First-principles data

BaPt–a-SiO2 interface
functional: r2SCAN
remark: a learned potential made the glass
effective work function: 2.856 eV
work function of the parted electrode: 2.245 eV

crystalline Cr3Ni–a-Al2O3 interface, interfacial oxygen 7 nm⁻²
functional: r2SCAN
remark: a learned potential made the glass; this method failed its lab check
effective work function: 4.818 eV

Pt3Ta–a-HfSiO4 interface
functional: r2SCAN
remark: a learned potential made the glass; this method failed a lab check: effective work function on HfO₂
effective work function: 4.916 eV

W3Pt on amorphous ZrO2
functional: r2SCAN
remark: a learned potential made the glass; this method failed a lab check: effective work function on HfO₂
effective work function: 4.189 eV

Mn3Ni–a-HfO2 interface
functional: r2SCAN
remark: a learned potential made the glass; this method failed a lab check: effective work function on HfO₂
effective work function: 4.186 eV

crystalline TiWN2–a-HfSiO4 interface
functional: r2SCAN
remark: a learned potential made the glass; this method failed its lab check
effective work function: 3.767 eV

crystalline TiN–a-HfSiO4 interface, interfacial oxygen 4.5 nm⁻²
functional: r2SCAN
remark: a learned potential made the glass; this method failed its lab check
effective work function: 5.279 eV

largely disordered Sc3Tl–a-Al2O3 interface, interfacial oxygen 7 nm⁻²
functional: r2SCAN
remark: a learned potential made the glass; this method failed its lab check
effective work function: 2.946 eV